Simulation summary

| Formula | System | Functional | Remark | Result |
|---|---|---|---|---|
| pristine NiAl (110) facet | surface Ni atom (bonded to 6 Al and 4 Ni, and to Si of the adsorbate; 0.1 Å below the adsorbate-free surface's top heavy atom) beside reacted SiMe2Cl2 (split into C2H6ClSi (on Al and Ni) and Cl (on Al and Ni)), at a coverage of 1.08/nm² | RPBE ΔSCF on r2SCAN+rVV10 geometries | its lab check passed, but had no case like this; other products may be lower | Ni 2p3/2 core-level binding energy relative to E_F (calibrated against one experimental peak) 853.36 eV; nickel 2p3/2 core-electron binding energy shift (ΔCEBE) from the same level in the substrate 0.49 eV |
| pristine NiSi(010) in the Pnma setting with b as the smallest lattice parameter | surface Ni atom (bonded to 3 Si, and to O of the adsorbate; level with the adsorbate-free surface's top heavy atom; one of 2 alike) beside reacted O3 (split into O (on Si) and 2 × O (on Ni and Si)), at a coverage of 0.89/nm² | PBEsol ΔSCF on r2SCAN+rVV10 geometries | its lab check passed, but had no case like this; the thin slab distorts; the surface is metastable, as it has a lower form; its calibration, in a metal, may not carry over; other products may be lower | Ni 2p3/2 core-level binding energy relative to E_F (calibrated against one experimental peak) 852.53 eV |